germanium [Fd$\bar{3}$m], ordered In-for-Ge substitution (1 per 16 Ge sites), electrically neutral F$\bar{4}$3m cell of Ge$_{15}$In, shear loading along [11$\bar{2}$] on (111), fully relaxed apart from the imposed shear | RPBE | shear stress based on instantaneous area at a shear strain γ of 1.4%: 0.34 GPa | shear stress based on instantaneous area at a shear strain γ of 3.5%: 0.88 GPa | shear stress based on instantaneous area at a shear strain γ of 7%: 1.71 GPa | shear stress based on instantaneous area at a shear strain γ of 10.5%: 2.51 GPa | shear stress based on instantaneous area at a shear strain γ of 14%: 3.17 GPa | shear stress based on instantaneous area at a shear strain γ of 17.5%: 3.72 GPa
cubic aluminium arsenide [F$\bar{4}$3m], (110)[1$\bar{1}$0] shear loading, all other σ$_{ij}$ = 0 | PBEsol | shear stress based on instantaneous area at a shear strain γ of 21%: 4.51 GPa | shear stress based on instantaneous area at a shear strain γ of 24.5%: 4.96 GPa | shear stress based on instantaneous area at a shear strain γ of 28%: 5.32 GPa | shear stress based on instantaneous area at a shear strain γ of 31.5%: 5.46 GPa | shear stress based on instantaneous area at a shear strain γ of 35%: 5.50 GPa | shear stress based on instantaneous area at a shear strain γ of 38.5%: 5.49 GPa